{"compound": "W3V2C5", "space_group": "P-6m2", "method": "SevenNet-0 (machine-learned potential)", "c44 [GPa]": 107.0, "Poisson's ratio from the Hill-averaged bulk and shear moduli": 0.333, "longitudinal acoustic velocity (polycrystalline average) [km s⁻¹]": 6.311, "polycrystalline transverse sound velocity [km s⁻¹]": 3.159, "Debye temperature ΘD from the average sound velocity [K]": 488.9}
{"compound": "palladium sulfide (PdS)", "space_group": "P4₂/mmc", "method": "DFT-PBEsol", "c44 [GPa]": 12.81, "maximum zone-centre vibrational frequency of the computational cell [cm^-1]": 416.2, "Poisson's ratio from the Hill-averaged bulk and shear moduli": 0.418, "longitudinal acoustic velocity (polycrystalline average) [km s⁻¹]": 4.777, "polycrystalline transverse sound velocity [km s⁻¹]": 1.797, "Debye temperature ΘD from the average sound velocity [K]": 230.0}
{"compound": "Ge2BiSbSe5", "space_group": "R3m", "method": "rVV10", "c44 [GPa]": 7.89, "Poisson's ratio from the Hill-averaged bulk and shear moduli": 0.330}
{"compound": "intermetallic NbRuNiAl", "space_group": "I4̄m2", "method": "PET-OMat-S (machine-learned potential)", "c44 [GPa]": 83.40, "Poisson's ratio from the Hill-averaged bulk and shear moduli": 0.363, "longitudinal acoustic velocity (polycrystalline average) [km s⁻¹]": 5.810, "polycrystalline transverse sound velocity [km s⁻¹]": 2.692, "Debye temperature ΘD from the average sound velocity [K]": 372.0}
{"compound": "BiInSe2", "space_group": "R-3m", "method": "DFT-PBEsol", "c44 [GPa]": 38.69, "Poisson's ratio from the Hill-averaged bulk and shear moduli": 0.273, "longitudinal acoustic velocity (polycrystalline average) [km s⁻¹]": 3.159, "polycrystalline transverse sound velocity [km s⁻¹]": 1.765, "Debye temperature ΘD from the average sound velocity [K]": 194.1}
{"compound": "intermetallic CaPdZn₆", "space_group": "P4/mmm", "method": "MACE-MPA-0 (machine-learned potential)", "c44 [GPa]": 11.89, "Poisson's ratio from the Hill-averaged bulk and shear moduli": 0.404, "longitudinal acoustic velocity (polycrystalline average) [km s⁻¹]": 3.346, "polycrystalline transverse sound velocity [km s⁻¹]": 1.343, "Debye temperature ΘD from the average sound velocity [K]": 170.5}
{"compound": "cesium aluminum bromide (Cs₂AlBr₅)", "space_group": "P4/mmm", "method": "PET-MAD-S 1.6 (machine-learned potential)", "c44 [GPa]": 7.37, "Poisson's ratio from the Hill-averaged bulk and shear moduli": 0.244, "longitudinal acoustic velocity (polycrystalline average) [km s⁻¹]": 2.333, "polycrystalline transverse sound velocity [km s⁻¹]": 1.359, "Debye temperature ΘD from the average sound velocity [K]": 132.3}
{"compound": "intermetallic Nb₄WCr", "space_group": "P4/mmm", "method": "SevenNet-l3i5 (machine-learned potential)", "c44 [GPa]": 20.64, "Poisson's ratio from the Hill-averaged bulk and shear moduli": 0.430, "longitudinal acoustic velocity (polycrystalline average) [km s⁻¹]": 4.871, "polycrystalline transverse sound velocity [km s⁻¹]": 1.706, "Debye temperature ΘD from the average sound velocity [K]": 224.9}